{"formula": "tetragonal TiSiO4 (titanium orthosilicate)", "sg": "I-4, tetragonal", "case": "Al substitutional on Si, substituted fraction x = 1/4", "xc": "vdW-DF-cx", "remark": "doubtful", "total spin magnetic moment of the cell [μ_B]": 0.170, "largest atomic spin magnetic moment [μ_B]": 0.018}
{"formula": "tetragonal CaCuF4 (calcium copper fluoride)", "sg": "I4/mcm, tetragonal", "case": "neutral missing Cu atom, 24-atom simulation cell", "xc": "r2SCAN meta-GGA", "remark": "doubtful: the moment doesn't fit the electron count, so bands are partly filled on this k-mesh", "total spin magnetic moment of the cell [μ_B]": 1.975, "largest atomic spin magnetic moment [μ_B]": 0.923}
{"formula": "NiO", "sg": "R-3m", "case": "Cu substituting for Ni, 1 in 14", "xc": "DFT (PBEsol)", "total spin magnetic moment of the cell [μ_B]": 1, "largest atomic spin magnetic moment [μ_B]": 1.258}
{"formula": "ScInSi2O7", "sg": "C2", "case": "neutral Sc interstitial, 33-atom cell", "xc": "LAK", "total spin magnetic moment of the cell [μ_B]": 1, "largest atomic spin magnetic moment [μ_B]": 0.449}
{"formula": "rhombohedral InGaN2 (indium gallium nitride)", "sg": "R3m, rhombohedral", "case": "neutral missing Ga atom, 28-atom simulation cell", "xc": "r2SCAN+D3(BJ)", "total spin magnetic moment of the cell [μ_B]": 3, "largest atomic spin magnetic moment [μ_B]": 0.260}
{"formula": "Al8Te4SeS3", "case": "neutral Al vacancy (site 3 of 4) in a sheet, 32-atom cell", "xc": "r2SCAN meta-GGA", "remark": "doubtful", "total spin magnetic moment of the cell [μ_B]": 0.333, "largest atomic spin magnetic moment [μ_B]": 0.071}
{"formula": "monoclinic TaNbO5 (tantalum niobium oxide)", "sg": "Pm, monoclinic", "case": "neutral missing Ta atom, 28-atom simulation cell", "xc": "DFT (PBEsol)", "remark": "doubtful: the moment doesn't fit the electron count, so bands are partly filled on this k-mesh", "total spin magnetic moment of the cell [μ_B]": 4.556, "largest atomic spin magnetic moment [μ_B]": 0.892}
{"formula": "trigonal Hf3SSe5", "sg": "P3m1, trigonal", "case": "neutral H interstitial, 36-atom simulation cell", "xc": "PBE+D3(BJ)", "remark": "doubtful: the moment doesn't fit the electron count, so bands are partly filled on this k-mesh", "total spin magnetic moment of the cell [μ_B]": 0.730, "largest atomic spin magnetic moment [μ_B]": 0.060}
{"formula": "cubic NaLi3S2 (sodium lithium sulfide)", "sg": "Fd-3m, cubic", "case": "neutral interstitial S, 24-atom simulation cell", "xc": "revTPSS", "total spin magnetic moment of the cell [μ_B]": 2, "largest atomic spin magnetic moment [μ_B]": 0.363}
{"formula": "orthorhombic Cs4AgAu3O4 (cesium silver gold oxide)", "sg": "Fmm2, orthorhombic", "case": "Co substitutional on Au (site 1 of 2), substituted fraction x = 1/9", "xc": "DFT (PBEsol)", "total spin magnetic moment of the cell [μ_B]": 2, "largest atomic spin magnetic moment [μ_B]": 1.596}
{"formula": "hexagonal lanthanum(III) oxide", "sg": "P-3m1, trigonal", "case": "N substitutional on O (6-fold site), +1.5% biaxial strain in the (0001) plane, 1/18 doping", "xc": "DFT (PBEsol)", "total spin magnetic moment of the cell [μ_B]": 1}
{"formula": "rhombohedral LuScB2S6", "sg": "R-3, rhombohedral", "case": "Pb substitutional on Lu, substituted fraction x = 1/4", "xc": "DFT (PBEsol)", "remark": "doubtful", "total spin magnetic moment of the cell [μ_B]": 0.496, "largest atomic spin magnetic moment [μ_B]": 0.056}
{"formula": "CsGdCdTe3", "sg": "Cmcm", "case": "Bi substituting for Te (3-fold site), 1 in 18", "xc": "PBEsol+U", "remark": "doubtful", "total spin magnetic moment of the cell [μ_B]": 42.51, "largest atomic spin magnetic moment [μ_B]": 6.903}
{"formula": "tetragonal Ti5SiN8", "sg": "I-4, tetragonal", "case": "Al substitutional on Ti (site 1 of 2), substituted fraction x = 1/10", "xc": "mBJ", "total spin magnetic moment of the cell [μ_B]": 1, "largest atomic spin magnetic moment [μ_B]": 0.091}
{"formula": "rutile titania", "case": "P substitutional on O, substituted fraction x = 1/16", "xc": "DFT (PBEsol)", "remark": "doubtful", "total spin magnetic moment of the cell [μ_B]": 1}
{"formula": "matlockite-type barium hydride chloride", "case": "neutral interstitial H, 24-atom simulation cell", "xc": "optB88-vdW", "total spin magnetic moment of the cell [μ_B]": 1, "largest atomic spin magnetic moment [μ_B]": 0.184}
{"formula": "monoclinic Y2Ge2O7 (yttrium pyrogermanate)", "sg": "C2/m, monoclinic", "case": "Ti substitutional on Y, substituted fraction x = 1/6", "xc": "DFT (PBEsol)", "total spin magnetic moment of the cell [μ_B]": 1, "largest atomic spin magnetic moment [μ_B]": 0.834}
{"formula": "monoclinic HfZrGe2O8", "sg": "C2, monoclinic", "case": "Al substitutional on Ge (site 1 of 2), substituted fraction x = 1/4", "xc": "r2SCAN meta-GGA", "total spin magnetic moment of the cell [μ_B]": 1, "largest atomic spin magnetic moment [μ_B]": 0.119}
{"formula": "MnFeV2O7", "sg": "C2", "case": "neutral O vacancy (site 2 of 4), 33-atom cell", "xc": "DFT (PBE)", "total spin magnetic moment of the cell [μ_B]": 29, "largest atomic spin magnetic moment [μ_B]": 3.857}
{"formula": "hexagonal Ge3Si3N8", "sg": "P-6, hexagonal", "case": "O substitutional on N (next to 3 Ge), 6.25% O doping", "xc": "DFT (PBE)", "remark": "doubtful", "total spin magnetic moment of the cell [μ_B]": 0.333, "largest atomic spin magnetic moment [μ_B]": 0.035}
{"formula": "orthorhombic LiGaSSe", "sg": "Pmn21, orthorhombic", "case": "As substitutional on Se, 25% As doping", "xc": "PBE+D3", "remark": "doubtful", "total spin magnetic moment of the cell [μ_B]": 0.500, "largest atomic spin magnetic moment [μ_B]": 0.371}
{"formula": "rhombohedral Sn2GeSi", "sg": "R3m, rhombohedral", "case": "neutral missing Ge atom, 28-atom simulation cell", "xc": "PBE+D3(BJ)", "remark": "doubtful", "total spin magnetic moment of the cell [μ_B]": 0.500, "largest atomic spin magnetic moment [μ_B]": 0.238}
{"formula": "monoclinic GeSi2O6", "sg": "C2, monoclinic", "case": "Al substitutional on Si, 12.5% Al doping", "xc": "DFT (PBEsol)", "total spin magnetic moment of the cell [μ_B]": 1, "largest atomic spin magnetic moment [μ_B]": 0.154}
{"formula": "tetragonal NaYZnN2 (sodium yttrium zinc nitride)", "sg": "I4mm, tetragonal", "case": "Au substitutional on Zn, substituted fraction x = 1/5", "xc": "DFT-LDA", "total spin magnetic moment of the cell [μ_B]": 1, "largest atomic spin magnetic moment [μ_B]": 0.259}
{"formula": "rhombohedral MgCdSn2O6 (magnesium cadmium tin oxide)", "sg": "R3, rhombohedral", "case": "Al substitutional on Sn (site 1 of 2), 25% Al doping", "xc": "DFT (PBE)", "total spin magnetic moment of the cell [μ_B]": 0.997, "largest atomic spin magnetic moment [μ_B]": 0.080}
{"formula": "B2 CoFe", "sg": "Pm-3m", "case": "Pd substituting for Co, 12.5% Pd", "xc": "DFT (PBE)", "total spin magnetic moment of the cell [μ_B]": 35.15, "largest atomic spin magnetic moment [μ_B]": 2.808}
{"formula": "tetragonal LaBi2O4Cl", "sg": "P4/mmm, tetragonal", "case": "neutral interstitial Cl, 32-atom simulation cell", "xc": "DFT (PBEsol)", "remark": "doubtful", "total spin magnetic moment of the cell [μ_B]": 0.223, "largest atomic spin magnetic moment [μ_B]": 0.033}
{"formula": "tetragonal KNaLi2Se2 (potassium sodium lithium selenide)", "sg": "P4mm, tetragonal", "case": "Sb substitutional on Se (site 1 of 2), substituted fraction x = 1/8", "xc": "PW91", "total spin magnetic moment of the cell [μ_B]": 1, "largest atomic spin magnetic moment [μ_B]": 0.587}
{"formula": "monoclinic InGaAl2N4 (indium gallium aluminum nitride)", "sg": "Pm, monoclinic", "case": "neutral missing In atom, 32-atom simulation cell", "xc": "PBE+D3", "total spin magnetic moment of the cell [μ_B]": 3, "largest atomic spin magnetic moment [μ_B]": 0.580}
{"formula": "BaI2", "sg": "P31m", "case": "neutral Ba vacancy (site 2 of 2), 27-atom cell", "xc": "DFT (PBE)", "remark": "doubtful: the moment doesn't fit the electron count, so bands are partly filled on this k-mesh", "total spin magnetic moment of the cell [μ_B]": 0.997, "largest atomic spin magnetic moment [μ_B]": 0.064}
{"formula": "cubic Ta-Nb-Mn compound TaNbMn4", "sg": "F-43m, cubic", "case": "neutral Mn antisite on the Nb site, 24-atom simulation cell", "xc": "DFT (PBEsol)", "remark": "doubtful", "total spin magnetic moment of the cell [μ_B]": 2.335}
{"formula": "InAlPAs", "sg": "R3m", "case": "neutral As interstitial, 28-atom cell", "xc": "DFT (PBEsol)", "remark": "doubtful: the moment doesn't fit the electron count, so bands are partly filled on this k-mesh", "total spin magnetic moment of the cell [μ_B]": 0.786, "largest atomic spin magnetic moment [μ_B]": 0.105}